crystal & symmetry & system & theory & remark & result \\
\hline
LiAgTa2S6 & R3 & - & DFT-HSE06 & - & computed minimum vertical band gap 1.710 eV \\
GaW$_3$ & #223 & - & TM & - & N(E) within ~0.2 eV of E$_F$ 0.380 states/eV per atom \\
Pb2SrS3 & P-3m1 & - & DFT-PBEsol & - & formation enthalpy -1.10 eV/atom \\
In2Al2N3As & Pm & -3% biaxial strain in the (001) plane & BLYP & - & atomic volume 16.3 Å³/atom \\
BrCd$_2$Cl$_5$Cs$_2$ & #8 & on the lattice of Cs2Pb2BrCl5 & GW (G0W0 from HSE06) & - & computed minimum vertical band gap 5.271 eV \\
nitinol (TiNi) & #62 & - & r2SCAN+rVV10 & doubtful: the average over energy may be far from the value at the Fermi level itself, and can even change the other way & N(E) within ~0.2 eV of E$_F$ 0.752 states/eV per atom \\
CdTe$_2$Zn & #25 & - & DFT-HSE06 & - & atomic volume 32.1 Å³/atom \\
Al$_2$CuNi & #123 & on the lattice of NiPtAl2 & DFT-PBEsol & - & computed E$_{gap}$ 0.00 eV \\
CTa$_2$V & #194 & - & SevenNet-0 (machine-learned potential) & - & atomic volume 14.1 Å³/atom \\
Na$_2$PS$_4$Sc & #10 & - & DFT-r2SCAN & without LO-TO splitting & highest optical phonon frequency at Γ 366 cm-1 \\
C$_4$MoNbTi$_2$ & #99 & - & DFT-r2SCAN & - & atomic volume 10.5 Å³/atom \\
Al$_2$Ga$_3$Sb$_5$ & #5 & - & DFT-PBEsol & - & formation enthalpy -0.12 eV/atom \\
LiSSeTl & #24 & - & evGW@r2SCAN & - & computed E$_{gap}$ 2.32 eV \\
Pb$_2$SnTe$_4$Zn & #99 & - & DFT-r2SCAN & - & formation enthalpy -0.32 eV/atom \\
Ni4Au & R-3m & at 4 GPa & EAM (force field) & - & lowest optical-branch frequency at the BZ center (negative for an imaginary mode) 50.57 cm-1 \\
SrTa2O6 & P4/mmm & - & DFT (LDA) & - & lowest optical-branch frequency at the BZ center (negative for an imaginary mode) 69.03 cm-1 \\
AgMg2GaO4 & I-42m & - & MACE-MPA-0 (machine-learned potential) & - & formation enthalpy -2.03 eV/atom \\
Cl$_4$Cs$_2$F$_2$Ge & #139 & +3% biaxial strain in the (001) plane & TASK & - & computed minimum vertical band gap 4.753 eV \\
HfS$_4$Ti & #15 & - & rVV10 & - & hole eff. mass (directional harmonic avg.) 0.602 m₀; G$_H$ 26.42 GPa; Young's modulus (Voigt–Reuss–Hill average) 65.35 GPa; Poisson's ratio from the Hill-averaged bulk and shear moduli 0.237 \\
double perovskite Ba$_2$BiErO$_6$ & - & - & MACE-MPA-0 (machine-learned potential) & - & atomic volume 16.3 Å³/atom \\
Ge$_4$Si & #12 & - & GFN1-xTB (tight binding) & - & atomic volume 23.9 Å³/atom \\
AgSr$_2$Te$_4$Y & #10 & - & SevenNet-l3i5 (machine-learned potential) & - & formation enthalpy -1.30 eV/atom \\
Ba4Hf3O10 & I4/mmm & +2.25% shear strain between [100] and [001] & DFT-r2SCAN & - & strain energy 1.564 meV atom⁻¹; σ$_{shear}$ 1.438 GPa \\
AsCuNi & #216 & - & DFT-HSE06 & - & N(E) within ~0.2 eV of E$_F$ 0.398 states/eV per atom; average electron speed at the Fermi level 9.414 10⁵ m/s \\